| crystal | symmetry | system | theory | remark | formation energy [eV] |
|---|---|---|---|---|---|
| Sb2S2Se | C2/m | neutral Se vacancy defect, 30-atom cell, from the pure elements | r2SCAN+D3(BJ) | doubtful: it includes the strain energy of another functional's geometry | 1.6 |
| Ca2Cu4PtGe3 | P-4m2 | neutral Pt-on-Ge antisite (4-fold site), 30-atom cell, from the pure elements | PBEsol | - | -0.1 |
| Zr6C3O2 | C2/m | neutral O vacancy defect, 33-atom cell, from the pure elements | r²SCAN | - | 5.7 |
| BaCuN | P-1 | neutral O in an interstitial position, 36-atom cell, from the pure elements | vdW-DF2 | doubtful: it includes the strain energy of another functional's geometry | -2.3 |
| Sn2AsTe | P-3m1 | neutral Sn vacancy defect (next to 6 As), 36-atom cell, from the pure elements | HSE06 | doubtful: it includes the strain energy of another functional's geometry | 0.7 |
| Ag9ZnIn2 | P4/mmm | neutral Ag interstitial, 24-atom cell, from the pure elements | PBEsol | - | 3.3 |
| Mg9In2Sn | P4/mmm | neutral In vacancy defect, 24-atom cell, from the pure elements | MACE-MPA-0 (machine-learned potential) | - | 1.2 |
| MgC2O4 | P21/c | neutral O vacancy defect (3-fold site), 28-atom cell, from the pure elements | MACE-MPA-0 (machine-learned potential) | - | 5.2 |